First-principles data

[PBE0] YSc₂In₂N₅ (yttrium scandium indium nitride) in Immm, No. 71: computed widest band gap in the vicinity of the Fermi level = 2.677 eV, computed energy separation between the highest filled and lowest empty states = 2.677 eV
[DFT-r2SCAN] ScCu₂N₂Cl (112̄0) surface in P6̄m2, No. 187, 9.5 Å thick: DOS within ~0.2 eV of EF = 0.750 states/eV per atom
[DFT-PBE] CdZn₃S₂Se₂ (112̄0) surface in P3m1, No. 156, 6.0 Å thick: specific surface energy = 0.28 J/m²
[DFT-PBEsol] NbNiSi in F-43m, (110) surface, 6.0 Å film: mean NN distance = 2.370 Å, film thickness (nucleus to nucleus) = 4.093 Å, shortest interatomic contact = 2.324 Å
[LAK] Ge₃SSeTe (010) surface in Cm, No. 8, 4.0 Å thick: conduction band minimum below the vacuum level = 3.88 eV
[DFT-r2SCAN] AuCu3-type ScIn3 in Pm-3m, neutral O interstitial, 32-atom cell, In-rich (remark: doubtful: it includes the strain energy of another functional's geometry): formation enthalpy = -2.06 eV
[DFT-PBEsol] Mg₂Pd₃O₈ (magnesium palladium oxide) in P6₃mc, No. 186, neutral missing magnesium atom (6-fold site), 26 atoms per supercell: cell spin magnetic moment = 2 Bohr magnetons, highest spin magnetic moment among all atomic sites = 0.164 Bohr magnetons
[r²SCAN+D3(BJ)] W2SeTe3 in Pm, neutral H interstitial, 24-atom cell: maximum atomic displacement in the host lattice = 0.076 Å
[RPBE] α-germanium selenide, atomically thin sheet, 1 ML (remark: doubtful): me* = 0.19 m0
[PET-OMAD-S+D3(BJ) (machine-learned potential)] ZrSSe in P3m1, No. 156, atomically thin sheet, thickness of 2 layers: energy of cleavage = 0.74 J/m²
[r²SCAN+rVV10] Hf₂ZrSTe₅ in Cm, No. 8: DOS within ~0.4 eV of EF = 0.204 states/eV per atom
[DFT-PBEsol] In₃AlGa₂Se₆ (indium aluminum gallium selenide), atomically thin sheet (remark: doubtful): ionisation energy = 5.99 eV
[LAK] PtPd₂NiSiGe₃ in Pm, No. 6 (remark: doubtful: it includes the strain energy of another functional's geometry): E_form = -0.28 eV/atom
[DFT-PBEsol] In₂GeSiO₇ in Cm, No. 8: V/N = 12.5 Å³/atom
[r²SCAN+rVV10] FePdSi₄ (iron palladium silicide) in R3̄m, No. 166 (remark: doubtful: it includes the strain energy of another functional's geometry): E_form = -0.21 eV/atom
[DFT-PBEsol] CsTlTiF₆ (cesium thallium titanium fluoride) in P3m1, No. 156: crystallographic density Dx = 5.116 g/cm^3, mean NN distance = 2.107 Å, unit-cell parameter a = 6.019 Å, mean interatomic distance between thallium and its 12 nearest neighbouring atoms = 3.114 Å
[DFT-r2SCAN] RuCoGeSi (100) surface in P2₁, No. 4, 4.6 Å thick: DOS within ~0.2 eV of EF = 0.402 states/eV per atom, spin polarisation of the electronic states near the Fermi level = -17.80 %, highest spin magnetic moment among all atomic sites = 1.046 Bohr magnetons
[PET-OMAD-S (machine-learned potential)] ZrTiC₂ (zirconium titanium carbide) in Pmmn, No. 59 (remark: doubtful: it relaxed to a cell whose proportions differ from the given one's by over 8%): V/N = 11.1 Å³/atom
[SevenNet-l3i5 (machine-learned potential)] In₃Al₂As₂Sb₃ in Imm2, No. 44: lowest zone-center optical phonon frequency (negative if imaginary) = 32.94 cm⁻¹
[DFT-PBE] TiSi₂ (titanium disilicide), film, in (001) orientation,, roughly 7 Å in thickness, outermost Si sites occupied by W: DOS within ~0.2 eV of EF = 0.708 states/eV per atom
[rev-vdW-DF2] ZnSnAsSb in R3m, (11-20) surface, 8.5 Å film: ionisation energy = 4.74 eV
[PBE+D3] ZnSiN₂ (zinc silicon nitride) in P3m1, No. 156, (112̄0) facet, 9.1 Å thick: conduction band minimum below the vacuum level = 3.99 eV
[DFT-PBEsol] Nb₃WC₄ (niobium tungsten carbide) in Pm3̄m, No. 221, neutral antisite tungsten on the niobium sublattice, 32-atom host supercell, chemical potentials taken from the elemental phases: formation enthalpy = 1.67 eV
[DFT-PBEsol] GaAlO3 in R-3, (10-11) surface, 8.1 Å film: conduction band minimum below the vacuum level = 4.51 eV